{"compound": "methyl-functionalized amorphous SiO2 (model of SiOCH) with 2.8 Si-CH3/nm² and 1.4 OH/nm²", "system": "reaction O-H* + Ru(cymene)(chd) → O-Ru(chd)(cymene·H)* (Ru(cymene)(chd) = (1,3-cyclohexadiene)(p-cymene)ruthenium) at a full inhibitor layer of (dimethylamino)trimethylsilane (bound by SiMe3(NMe2) + H* → SiC3H9* + C2H7N; 0.7 per nm²), supercell area of 1.45 nm²", "method": "optB88-vdW//r2SCAN+rVV10", "remark": "not checked against measurements; an unconfirmed saddle; one patch of a glass that a learned potential made; the slab may have a lower form", "transition-state energy (relative to the separated reactants) [eV]": 0.97, "activation barrier (from the adsorbed state) [eV]": 2.09, "shift of the transition-state energy by the inhibitor (inhibited less uninhibited surface, each at its best site) [eV]": 0.61}
{"compound": "gas-phase dissociation Zn(SiMe3) → Zn + SiMe3", "method": "CCSD(T)//ωB97X-D3(BJ)", "remark": "not checked against measurements", "bond dissociation energy at 0 K [eV]": 0.63}
{"compound": "interstitial O at the (10 -9 -1 7)/(5 -11 6 7) asymmetric grain boundary (22°) of hcp Ru", "system": "MLFF-screened site, rank 2 out of 136 counting from the most stable, areal solute concentration 0.84 atoms/nm²", "method": "r²SCAN", "shortest O-Ru distance [Å]": 1.97, "Bader charge of the O solute [e]": -1.00, "Voronoi volume of the O solute [Å³]": 11.6}
{"compound": "InGaZnO4 (amorphous, low density, 5.53 g/cm³)", "system": "O atom (neighbours Zn at 1.91 Å (which has 4 O), Zn at 1.91 Å (4 O), In at 2.06 Å (4 O); H at 2.27 Å; 2.27 Å from the defect) at interstitial H (charge 0; as H on metal; nearest metals Zn at 1.7 Å, In at 2.4 Å, Zn at 2.7 Å, Zn at 3.0 Å and Zn at 3.8 Å)", "method": "HSE06 on r2SCAN geometries", "remark": "a learned potential made the glass; the structure isn't a minimum in HSE06; this form is never the stable one in HSE06", "isotropic ¹⁷O hyperfine coupling [MHz]": -43.0, "principal ¹⁷O hyperfine value (smallest in size) [MHz]": -25.1, "principal ¹⁷O hyperfine value (middle in size) [MHz]": -26.4, "principal ¹⁷O hyperfine value (largest in size) [MHz]": -77.3}
{"compound": "ZrN", "space_group": "Fm-3m", "system": "H migration by the interstitial mechanism, no tunneling", "method": "PBEsol + harmonic transition-state theory on rescaled r2SCAN geometries and vibrations", "remark": "not checked against measurements", "log10 of the diffusivity in m²/s (100 °C)": -22.1, "log10 of the diffusivity in m²/s (400 °C)": -14.7, "log10 of the diffusivity in m²/s (800 °C)": -11.3, "activation energy of diffusion (Arrhenius slope at 400 °C) [eV]": 1.23, "log10 of the diffusion prefactor D0 in m²/s (400 °C)": -5.6}
{"compound": "gaseous InFCl2⁻", "system": "doublet, anion of: dichlorofluoroindium", "method": "ωB97X-D3(BJ)", "zero-point energy [eV]": 0.087}
{"compound": "ScAl7N8", "space_group": "Cm", "system": "Ba on Sc's site, an ordered alloy", "method": "DD-RSH-CAM", "remark": "this charge state isn't settled", "distance from the Ba atom to its nearest neighbour, N (charge +3) [Å]": 2.33, "displacement of the Ba atom from the lattice site (charge +3) [Å]": 0.04}
{"compound": "a-InZnO (In:Zn = 2:1)", "system": "In atom (neighbours O at 2.08, 2.10, 2.10, 2.14 and 2.33 Å; nearest metal Zn at 3.13 Å; 2.52 Å from the defect) at an O vacancy (charge +1; the missing O was bonded to 4 In; nearest metals In at 1.7 Å, In at 2.4 Å, In at 2.5 Å, In at 2.8 Å and Zn at 3.6 Å)", "method": "HSE06 on r2SCAN geometries", "remark": "a learned potential made the glass; it may ionize in a larger cell; this form is never the stable one in HSE06", "net s spin on the atom (in its PAW sphere) [electrons]": 0.002, "net p spin on the atom (in its PAW sphere) [electrons]": 0.001, "net d spin on the atom (in its PAW sphere) [electrons]": 0.001}
{"compound": "Ir interstitial in a-W39Si23N38", "system": "relaxation started from the biggest holes in the network, averaged over sites", "method": "PBEsol on r2SCAN geometries", "remark": "not checked against measurements; a learned potential made the glass; the glass settled further at some sites", "solution energy (against bulk Ir) [eV]": 0.19}
{"compound": "surface dissociation of OH* to H* + O* on Rh(111) precovered by oxygen (9.9 atoms nm⁻²)", "system": "A = 1.01 nm²", "method": "harmonic transition-state theory on optB88-vdW//rev-vdW-DF2", "remark": "the same calculation in rev-vdW-DF2 missed its lab check on clean surfaces' barriers; the layer rearranges into a higher form than its reference, and a lower one may exist; the search may have missed a lower arrangement of the layer; the products may have a lower form, or attract", "log10 of the backward rate constant in s⁻¹ (300 °C, per site at unit coverages)": 8.5}
{"compound": "amorphous In-Ga-Zn oxide (In:Ga:Zn = 3:1:1)", "system": "O atom (bonded to 1 In and 2 Ga; 3.94 Å from the defect) at interstitial H (charge +1; as a hydroxyl; nearest metals In at 2.5 Å, In at 2.8 Å, In at 2.9 Å, In at 3.1 Å and In at 3.1 Å)", "method": "HSE06 on r2SCAN geometries", "remark": "such values missed their lab check; a learned potential made the glass", "quadrupole coupling C_Q of ¹⁷O [MHz]": 5.87}
{"compound": "C2H4 adsorbed on the chlorine-terminated Si0.5Ge0.5(100) surface with a (2×1) dimer reconstruction and a single Cl on each dimer atom", "system": "molecular adsorption, coverage 0.82 nm⁻²", "method": "rev-vdW-DF2//r2SCAN+rVV10", "remark": "not checked against measurements; one random arrangement of the alloy; at best metastable, as a reacted form is lower in r2SCAN+rVV10", "adsorption energy (negative if bound) [eV]": -0.15}
{"compound": "boron-doped ZrO2, antipolar orthorhombic phase (Pbca), 12.5% of cation sites doped, 3.12% of oxygen sites vacant as compensation", "system": "stress-free, Zr28B4O62 SQS supercell, one configuration", "method": "HSE06 on r2SCAN+rVV10 geometries", "remark": "not checked against measurements; the polar phase is strongly distorted", "highest filled level relative to the polar Pca21 phase's (aligned at the anions) [eV]": 0.02, "lowest empty level relative to the polar Pca21 phase's (aligned at the anions) [eV]": -0.09}
{"compound": "bixbyite In2O3", "space_group": "Ia-3", "system": "N interstitial defect (N_i), charge +1, spin 1, about C1 symmetry, nucleus: In with 6 O at 2.07 to 2.25 Å, 2.94 Å from the atom with the most spin", "method": "HSE06", "quadrupole coupling eQVzz/h of ¹¹⁵In [MHz]": 254, "field-gradient asymmetry η": 0.37, "net spin on the atom (in its Voronoi cell) [electrons]": 0.011, "net s spin on the atom (in its PAW sphere) [electrons]": 0.002, "net p spin on the atom (in its PAW sphere) [electrons]": 0.006, "net d spin on the atom (in its PAW sphere) [electrons]": 0.007}
{"compound": "gaseous GaH3(OMe2)", "system": "name: (dimethyl ether)trihydridogallium", "method": "B2GP-PLYP-D3(BJ)//ωB97X-D3(BJ)", "remark": "not checked against measurements; the ion is at best metastable; a dipole-bound anion wouldn't show in this basis", "adiabatic electron affinity (the anion is in loosely held pieces) [eV]": -0.27}
{"compound": "AlN(10-10) with adsorbed NH2 (one per top Al) and H (one per top N)", "system": "reaction N-H* + N-AlMe(OiPr)* → (N)2Al(OiPr)* + CH4 (later ligand exchange; following N-H* + AlMe2(OiPr) → N-AlMe(OiPr)* + CH4; the grafted Al is bonded to one N and one NH2 of the surface), surface supercell of 0.93 nm²", "method": "transition-state theory on rev-vdW-DF2//r2SCAN+rVV10", "remark": "r2SCAN+rVV10 missed its lab check on barriers; may be largely strain", "log10 of the rate constant of crossing the barrier in s⁻¹ (100 °C)": -6.5, "log10 of the rate constant of crossing the barrier in s⁻¹ (200 °C)": -2.5, "log10 of the rate constant of crossing the barrier in s⁻¹ (300 °C)": 0.2, "log10 of the rate constant of crossing the barrier in s⁻¹ (400 °C)": 2.1}
{"compound": "amorphous In-Ga-Zn oxide (In:Ga:Zn = 3:1:2)", "system": "H atom (of a hydroxyl; nearest O at 0.988 and 1.72 Å; its O has In at 2.11 Å (which has 5 O), In at 2.14 Å (6 O)) at interstitial H (charge +1; as a hydroxyl; nearest metals In at 2.4 Å, In at 2.6 Å, In at 2.8 Å, In at 2.9 Å and In at 3.4 Å)", "method": "HSE06 on r2SCAN geometries", "remark": "such values missed their lab check, which had only other elements; a learned potential made the glass", "quadrupole coupling C_Q of ²H [MHz]": 0.225, "field-gradient asymmetry η": 0.08}
{"compound": "ferroelectric LiNbO3", "system": "Cu interstitial defect (Cu_i)", "method": "HSE06", "remark": "a lower state may be missing; less sure for a partly filled d or f shell; the carriers may be the host's own; a charge may not be stable; the host's gap is unsure; the guest may have taken a host atom's site; this method missed its lab check", "transition level above valence band (+4/+3) [eV]": 0.58, "transition level below conduction band (+4/+3) [eV]": 4.65}
{"compound": "an isolated pair of neutral Rh and Hg atoms", "system": "lowest electronic state found, relative to the separate atoms", "method": "scalar-relativistic MP2", "remark": "not checked against measurements", "interaction energy (2.6 Å apart) [eV]": -0.747}
{"compound": "hydrolysis of the Al–N bond in the AlN cluster model Al(OH)2(H2O)-NHAl(OH)2(H2O) by H2O in aqueous solution", "system": "microsolvated by 3 additional waters, hydrolysis in pure water", "method": "r2SCAN-D4/SMD//B3LYP-D4", "remark": "this method missed its lab check; the metal has fewer neighbors than in many solids, so may react far more easily than its film; the metal may hold too few waters; ωB97M-V's barriers on metals are below measured ones; forms with a further bridge, which can be much lower, were left out", "Gibbs energy barrier at 25 °C (largest rise from the reactants or any minimum reached first) [kJ/mol]": 57.1, "log10 of the Eyring rate per bond in s⁻¹ (25 °C, in pure water)": 2.8}
{"compound": "2H-WSe2", "space_group": "P63/mmc", "system": "I on Se's site", "method": "HSE06", "remark": "this method missed its lab check on levels", "zero phonon line (hole capture at charge 0) [eV]": 1.23, "relaxation energy (hole capture at charge 0) [eV]": 0.07, "emission peak if radiative (hole capture at charge 0) [eV]": 1.15, "emission width at 300 K (hole capture at charge 0) [eV]": 0.14}
{"compound": "pristine (100) surface of TiN", "system": "H2O adsorbed on a full inhibitor layer of ethanol (bound by EtOH → C2H5O* + ½ H2; 6.7 per nm²), supercell area of 1.78 nm²", "method": "rev-vdW-DF2//r2SCAN+rVV10", "remark": "r2SCAN+rVV10 missed its lab check on layers' densities and losses; the reference surface relaxed to a lower form", "molecular adsorption energy (negative if bound) [eV]": -0.91}
{"compound": "a Si dangling bond (backed by three N) near the interface of Si3N4 on the polar faces of Al0.25Ga0.75N", "system": "5.1 Å into the amorphous Si3N4 from interface 2, the N face, (000-1), of Al0.25Ga0.75N against Si3N4, total charge 0, reaction: Si-H + HF → Si-F + H2", "method": "r²SCAN", "remark": "one path at one site in one model; not checked against measurements", "forward barrier [eV]": 1.68, "reverse barrier [eV]": 0.71, "reaction energy (final less initial state) [eV]": 0.98}
{"compound": "B-Ta2O5", "space_group": "C2/c", "system": "F substituting for O (F_O), Wyckoff position 8f, coordinated by 2 Ta at 1.92 Å on average", "method": "DD-RSH-CAM", "remark": "this method missed its lab check", "transition level above valence band (+1/0) [eV]": 5.13, "transition level below conduction band (+1/0) [eV]": 0.52}